Sr₂Ag (Pnnm, no. 58) / AM05 (remark: doubtful: it includes the strain energy of another functional's geometry) / ΔHf: -0.1 eV atom⁻¹
HfZrTiS₆ (R3, no. 146) / optB88-vdW / ΔHf: -1.8 eV atom⁻¹
Li₂InGaTe₄ (I-4, no. 82) / DFT (LDA) (remark: doubtful: it includes the strain energy of another functional's geometry) / ΔHf: -0.6 eV atom⁻¹
La2Ni2AlSi (P4mm) / AM05 / ΔHf: -0.6 eV atom⁻¹
Mg₄ScAg (P4/mmm, no. 123) / r2SCAN+rVV10 / ΔHf: -0.1 eV atom⁻¹
HfTi2GeC4 (P3m1) / SevenNet-0 (machine-learned potential) (remark: doubtful: it relaxed to a cell whose proportions differ from the given one's by over 8%) / ΔHf: -0.1 eV atom⁻¹
WCo2B4 (Immm) / PET-OMat-S (machine-learned potential) / ΔHf: -0.3 eV atom⁻¹
digallium triselenide (Ga₂Se₃) (I4₁md, no. 109) / rMS-RPBEl / ΔHf: -0.5 eV atom⁻¹ [experiment: Ga2Se3 (phase not stated): formation enthalpy -406 kJ/mol]
Pt6In2N (Fm-3m) / PET-OMat-S (machine-learned potential) / ΔHf: 0.0 eV atom⁻¹
KMg₂Cd₂As₃ (R-3m, no. 166) / DFT (LDA) / ΔHf: -0.5 eV atom⁻¹
MgZn3S2Se2 (P3m1) / PET-OMAD-S (machine-learned potential) / ΔHf: -0.9 eV atom⁻¹
InGe (Fd-3m, no. 227) / DFT (LDA) / ΔHf: 0.2 eV atom⁻¹
As₄O₂S₂TeSe (Cm, no. 8) / DFT-PBEsol (remark: doubtful: it includes the strain energy of another functional's geometry) / ΔHf: -0.4 eV atom⁻¹
Ta₂GeB (P6₃/mmc, no. 194) / DFT (r2SCAN) / ΔHf: -0.5 eV atom⁻¹
TiPt₂S₃Se₃ (P3m1, no. 156) / vdW-DF / ΔHf: -0.7 eV atom⁻¹
Sn₄Ge₇Si (P3m1, no. 156) / MACE-MPA-0 (machine-learned potential) / ΔHf: 0.1 eV atom⁻¹